Calculated properties

Task: estimate the DFT-r2SCAN result for Sc on Ti's site at the stacking fault on (001) in TiSi2 in Fddd (with a shift of 1/4[110], axes b < a < c) (remark: not checked against measurements).
Answer: segregation energy (on the site nearest the fault plane, negative if bound) -0.025 eV and segregation energy (on the lowest site near the fault, negative if bound) -0.051 eV

Q: What does r²SCAN ΔSCF on HSE06 geometries give for a Si atom (bonded to 2 O at 1.67 to 2.00 Å and 1 Si at 2.58 Å; 3.3 Å from the defect's centre; 2.6 Å into the amorphous SiO2 from the interface) at interstitial Hf (charge -2; 1.1 Å into the amorphous SiO2 from the interface) in a stack of monoclinic HfO2(001) film on an amorphous SiO2 substrate (remark: atoms' shifts narrowly missed their lab check; one small model of the interface; includes a wider rearrangement of the stack; atoms move off their sites; the frozen core made Si's shifts 12% too large in test molecules)?
A: The core-level Si 2p binding-energy shift (relative to the same atom without the defect) is -4.70 eV.

Task: estimate the RPBE//r²SCAN+rVV10 result for hydroxylated β-Ga2O3(010), with 5.8 terminal OH and 5.8 bridging OH per nm², after replacing 8.7 OH per nm² by Cl (1.37 nm² cell) (remark: a rebuilt layer, which a real surface needn't reach).
Answer: shift of the vacuum level from the unmodified surface (against the potential deep in the slab) 1.65 eV

Q: What does ωB97X-D3(BJ) give for the reactant complex of the gas-phase ligand exchange SiHCl3 + AlI3 → SiCl3I + AlHI2 (singlet)?
A: The Al-H distance (bond that the reaction forms) is 3.24 Å and the Al-H Mayer bond order (bond that the reaction forms) is 0.00.

Task: estimate the r²SCAN ΔSCF on r²SCAN+rVV10 geometries result for an N atom (in C9H24N3Zr; bonded to 2 C and Zr, and to Si of the surface) of reacted Zr(NEtMe)4 (split into C9H24N3Zr (on O and Si) and C3H8N (on Si)) on dried amorphous SiO2 surface with strained, exposed Si and a free OH density of 1.4 nm⁻² (at a coverage of 0.69/nm²) (remark: its lab check passed, but had no case like this; one small patch, and a learned potential made the glass; the surface is metastable, as it has a lower form; other products may be lower).
Answer: core-level N 1s binding energy (from the vacuum level of the adsorbate-free surface, calibrated to one measured line) 404.65 eV

Q: What does a collision-limit estimate on ωB97M-V//PBE0-D3(BJ) give for the gas-phase reaction PH2(OSiMe3) → PH2 + OSiMe3 (remark: not checked against measurements)?
A: The log10 of an upper bound on the high-pressure rate constant in s⁻¹ (200 °C) is -24.4, the log10 of an upper bound on the high-pressure rate constant in s⁻¹ (300 °C) is -16.9 and the log10 of an upper bound on the high-pressure rate constant in s⁻¹ (400 °C) is -11.6.

Q: What does rev-vdW-DF2 give for the reaction MoO2I2* + Al* → MoO2I* + AlI* on the Mo(321) surface?
A: The Mo-I distance in the transition state (breaking bond) is 4.52 Å, the I-Al distance in the transition state (forming bond) is 3.42 Å, the magnitude of the transition state's imaginary frequency (rigid slab) is 25 cm-1, the net Bader charge on the adsorbate in the transition state is -1.75 e and the zero-point correction to the forward barrier is 0.00 eV.

Q: What does binary-encounter-Bethe (BEB) theory on Hartree-Fock orbitals with an ωB97M-V threshold give for gaseous AsCl2(OEt) (name: dichloro(ethoxy)arsine) (remark: not checked against measurements)?
A: The peak total electron-impact ionization cross section is 15.7 Å² and the electron energy at the peak of the ionization cross section is 76 eV.

Task: estimate the HSE06 ΔSCF on r²SCAN geometries result for an O atom (neighbours Zn at 2.08 Å (which has 4 O), In at 2.16 Å (5 O), In at 2.17 Å (3 O), In at 2.28 Å (6 O); 3.81 Å from the defect) at an O vacancy holding one H (charge -1; as H on metal; the missing O was bonded to 2 In, 1 Ga and 1 Zn; nearest metals Zn at 1.8 Å, Ga at 1.9 Å, In at 2.0 Å, In at 2.6 Å and In at 3.8 Å) in underdense amorphous InGaZnO4 of density 5.24 g/cm³ (remark: not checked against measurements; a learned potential made the glass; it may ionize in a larger cell; metals trap two of the electrons, and in HSE06 such forms are almost never as stable as charge +1; without the cell's charged background, about 0.2 eV higher per unit of positive charge).
Answer: core-level O 1s binding-energy shift (relative to its element's mean in the defect-free film) -0.91 eV

Q: What does optB86b-vdW give for an antiparallel bilayer of MoSi2N4 in AbBcBbA BaAcAaB stacking (sites lettered from the bottom, anions in capitals) (remark: not checked against measurements)?
A: The interlayer shear mode of rigid layers is 24.1 cm-1 and the interlayer breathing mode of rigid layers is 34.5 cm-1.

Task: estimate the RPBE on r²SCAN+rVV10 geometries result for lone strontium atom on a free-standing one-layer 1T-SnS2 membrane with two S vacancies, one in each face and as near each other as possible (remark: the same calculation in r2SCAN+rVV10 missed its lab check).
Answer: binding energy (at its deepest site, against the free atom, positive if bound) 4.22 eV and energy relative to an adatom on the pristine sheet (at its deepest site) -1.12 eV

Task: estimate the DFT-PBEsol result for a substitutional Mg impurity (MgTi) in alpha-Ti in P6_3/mmc (remark: this method missed its lab check).
Answer: change in formation energy at a hydrostatic volume change of -1.5% 30 meV, change in formation energy at a hydrostatic volume change of +1.5% -32 meV, change in formation energy at -2% biaxial strain in the (001) plane 30 meV, change in formation energy at +2% biaxial strain in the (001) plane -27 meV, change in formation energy at -1% strain under uniaxial stress along [100] 6 meV and change in formation energy at +1% strain under uniaxial stress along [100] -1 meV

Task: estimate the PBE0-D3(BJ)//ωB97X-D3(BJ) result for the gas-phase dissociation Zr(NEtMe)3 → Zr(NEtMe)2 + NEtMe (remark: not checked against measurements; a ground state's spin is unsure).
Answer: bond dissociation energy at 0 K 3.74 eV

Q: What does RPBE on rev-vdW-DF2 geometries give for single Ga atom on freestanding pristine monolayer 1H-TaS2 (remark: the same calculation in r2SCAN+rVV10 missed its lab check)?
A: The binding energy (at its deepest site, against the free atom, positive if bound) is 2.68 eV and the energy relative to the free atom (at the transition state for passing through) is 2.06 eV.

Q: What does r²SCAN+rVV10 give for the etch reaction AlF3(s) + 3 HCOOH(g) → Al(HCOO)3(g) + 3 HF(g) of bulk AlF3 in R-3c?
A: The overall reaction energy per atom removed is 3.22 eV.

Task: estimate the DD-r²SCAN result for Co at the Al position (CoAl) in α-Al2O3 (lowest-energy configuration for each charge state) (remark: not checked against measurements).
Answer: relaxation volume (charge -1, Fermi level at the valence band top) 5.8 Å³ and relaxation volume (charge -1, Fermi level at the conduction band bottom) -2.2 Å³

Task: estimate the r²SCAN+rVV10 result for H2 adsorbed on hydroxylated monoclinic ZrO2(-111), with 4.5 bridging OH per nm², carrying the product of O-H* + RuO4 → O-RuO3(OH)* (in-plane cell area 1.33 nm²).
Answer: shortest distance from the molecule's H to the surface's Zr 2.82 Å and net Bader charge of the adsorbed molecule 0.00 e

Q: What does transition-state theory on rev-vdW-DF2//r²SCAN+rVV10 give for the reaction O-[C4H12NSi]* + Ru(EtCp)2 → O-Ru(EtCp)* + [C4H12NSi]EtCp (Ru(EtCp)2 = bis(ethylcyclopentadienyl)ruthenium) at a full inhibitor layer of bis(dimethylamino)dimethylsilane (bound by SiMe2(NMe2)2 + H* → SiC4H12N* + C2H7N; 3.1 per nm²), less one molecule per cell, on a-Ta2O5 with an OH site density of 4.7 sites/nm² (supercell area 1.27 nm², p_gas = 10 Pa) (remark: not checked against measurements; from a constrained structure, not a true saddle; one patch of a glass that a learned potential made; the final products' energy is unknown; the slab has a lower form; with estimated vibrations)?
A: The log10 of the net rate per site in s⁻¹, ignoring competing reactions (150 °C) is -53.5, the log10 of the net rate per site in s⁻¹, ignoring competing reactions (250 °C) is -43.7 and the log10 of the net rate per site in s⁻¹, ignoring competing reactions (350 °C) is -37.1.

Q: What does r²SCAN ΔSCF on r²SCAN+rVV10 geometries give for a C atom (bonded to 3 H and N; one of 8 alike) of intact adsorbed Sn(NMe2)4 on amorphous Si3N4 with 4.3 NH2 and 4.3 NH per nm² (coverage 0.86 per nm²) (remark: not checked against measurements; one small patch, and a learned potential made the glass; the surface is metastable, as it has a lower form; partly dissociated, with a bond stretched by over 18%; a bond of the surface opens)?
A: The core-level C 1s binding-energy shift (relative to C bonded to 3 H and N in gaseous Sn(NMe2)4) is -0.88 eV, the initial-state part of the C 1s shift (relative to C bonded to 3 H and N in gaseous Sn(NMe2)4) is 0.09 eV and the final-state (screening) part of the C 1s shift (relative to C bonded to 3 H and N in gaseous Sn(NMe2)4) is -0.97 eV.

Task: estimate the PBEsol ΔSCF on r²SCAN+rVV10 geometries result for an S atom (bonded to H and C, and to Hf of the surface; donating an H bond to O) of intact adsorbed EtSH on bare monoclinic HfO2(001) (coverage 0.95 per nm²) (remark: not checked against measurements; the surface is metastable, as it has a lower form; at best metastable, as a reacted form is lower).
Answer: core-level S 2p3/2 binding-energy shift (relative to S bonded to H and C in gaseous EtSH) -0.13 eV

Task: estimate the ωB97M-V//ωB97X-D3(BJ) result for the gas-phase dissociative electron attachment e⁻ + SiH(NsBu2) → Si(NsBu2) + H⁻ (remark: not checked against measurements).
Answer: thermochemical threshold energy at 0 K 2.54 eV

Task: estimate the DFT-HSE06 result for tetragonal (P42/nmc) ZrO2 with Ta on 12.5% of the cation sites and N on 6.25% of the anion sites (stress-free, one quasi-random Zr28Ta4O60N4 cell) (remark: not checked against measurements).
Answer: shortest edge of the pseudocubic cell 5.070 Å, middle edge of the pseudocubic cell 5.076 Å and longest edge of the pseudocubic cell 5.252 Å

Q: What does ωB97M-V/SMD//B3LYP-D4 with no outer waters give for aqueous-phase [In(C3H7NO2)(OH)(H2O)4]2+ (octahedral, singlet, ligand bound by 1 carboxyl O, protonated at amine N; ligand, in any protonation state: β-alaninate)?
A: The intrinsic atomic orbital charge on In is 1.64 e, the intrinsic atomic orbital charge on the β-alaninate ligand is 0.27 e, the mean intrinsic atomic orbital charge per water ligand is 0.16 e, the intrinsic atomic orbital charge on the hydroxide ligand is -0.55 e and the intrinsic atomic orbital charge on the most positive H is 0.443 e.

Q: What does HSE06 on r²SCAN+rVV10 geometries give for an unsupported 6-cation-layer slab model of the rutile (P42/mnm) TiO2 (101) surface (before adsorption) (remark: not checked against measurements; these methods wrongly put other TiO2 phases below rutile)?
A: The energy relative to the bulk rutile (P42/mnm) phase is 290.2 meV per cation.